| Formula | Symmetry | Theory | Result |
|---|---|---|---|
| C7H7BN2O | P21/c, No. 14 | r2SCAN+rVV10 | distance to the convex hull 239 meV atom⁻¹; cohesion energy 5.18 eV atom⁻¹; density 1.50 g cm⁻³ |
| Zr4Zn | I4/m, No. 87 | DFT-r2SCAN | density of states at the Fermi level 0.92 per eV per atom |
| AgRh2Se4 | Fd-3m, No. 227 | DFT-r2SCAN | mean Bader charge on silver atoms 0.33 e; mean Bader charge on rhodium atoms 0.34 e; mean Bader charge on selenium atoms -0.25 e |
| C12H9N3O2S | P-1, No. 2 | r2SCAN+SOC | spin splitting of the valence band 0.00 meV; valence-band linear Rashba/Dresselhaus spin-splitting coefficient 0.00 eV Å; spin splitting Δ_CB 0.00 meV; spin-splitting coefficient α for conduction electrons 0.00 eV Å |
| Mg3Pd | P63/mmc, No. 194 | DFT-r2SCAN | density of states at the Fermi level 0.46 per eV per atom |
| Zr2CoPd | C2/m, No. 12 | DFT-r2SCAN | K_0 139 GPa |
| NbRh2Cu | P4/mmm, No. 123 | DFT-r2SCAN | partial DOS of Nb 4d states at E_F per eV and Nb atom 0.42; partial DOS of Rh 4d states at E_F per eV and Rh atom 0.13; partial DOS of Cu 3d states at E_F per eV and Cu atom 0.062 |
| C12H19BO4 | P-1, No. 2 | r2SCAN+SOC | spin splitting of the valence band 0.00 meV; valence-band linear Rashba/Dresselhaus spin-splitting coefficient 0.00 eV Å; spin splitting Δ_CB 0.00 meV; spin-splitting coefficient α for conduction electrons 0.00 eV Å |
| NbGe | P213 | DFT-r2SCAN | bare conduction-electron plasma energy E_p 3.93 eV; energy of the lowest plasmon mode 19.69 eV; total solar absorptance of an opaque surface 47 %; VLT (10 nm film) 24 %; mean imaginary part of the interband dielectric function from 800 to 2500 nm 31 |
| LiGaSe2 | Pna21, No. 33 | DFT-r2SCAN | electron effective mass along c 0.27 m_0; effective electron mass in the b direction 0.32 m_0; electron effective mass along the a axis 0.38 m_0 |
| La3Ga8 | Immm, No. 71 | DFT-r2SCAN | imaginary part of the interband dielectric function at 0.5 eV 53; imaginary part of the interband dielectric function at 0.75 eV 46; imaginary part of the interband dielectric function at 1 eV 29; imaginary part of the interband dielectric function at 1.25 eV 30; imaginary part of the interband dielectric function at 1.5 eV 34; imaginary part of the interband dielectric function at 2 eV 25 |
| Fe5Pd5Pt2 | C2/m | DFT-r2SCAN | volume per atom 14 A^3/atom |